the hexagonal VTa<sub>3</sub>P<sub>4</sub>(10-10) surface in P6<sub>3</sub>/mmc was studied in r2SCAN, where its work function equals 4.72 eV. Ba2Zn3Ga5 in P-4m2 was studied in r2SCAN+rVV10, where its shear modulus equals 31 GPa and its Young's modulus equals 78 GPa. Within r2SCAN, LiNbTeO6 in R3 is found to have a volume of 11.3 Å³ per atom. tetragonal Al<sub>2</sub>Ge<sub>2</sub>TeO<sub>10</sub> in P4<sub>2</sub>/mnm was studied in r2SCAN+rVV10, where its density-of-states mass of the electrons equals 0.39 mₑ, its density-of-states mass of the holes equals 1.48 mₑ, its electrons' least distance to the next band, among the states near their edge equals 0.53 eV, its electron mass in the lightest direction equals 0.40 mₑ, its electron mass in the heaviest direction equals 0.41 mₑ and its distance from the electrons' edge to the other spin's equals 0.00 eV. Within RPA, on RPBE's structures, the (111) surface of Ir2TiAl in P4/mmm (sites: 2) is found to have an adsorption energy of CO in the RPA of -1.33 eV. Within r2SCAN+rVV10, Cs2CaP2S6 in P21/c is found to have a density of 2.94 g/cm³, an energy above competing phases of -19 meV/atom and a cohesive energy of 3.90 eV/atom. Within r2SCAN, monoclinic Pb<sub>4</sub>Pt<sub>3</sub>Ir in P2<sub>1</sub>/m is found to have a density of 15.20 g/cm³, an energy above competing phases of 55 meV/atom, a cohesive energy of 4.62 eV/atom and a states at Fermi level of 0.42 per eV per atom. monoclinic GaMg<sub>2</sub>NaTe<sub>4</sub> in Pc was studied in the study of doping limits (r2SCAN+rVV10, against HSE06's band edges), where its p-type doping limit above the valence-band top equals 0.97 eV, its n-type doping limit below the conduction-band bottom equals 0.84 eV and its lower doping limit equals 0.84 eV.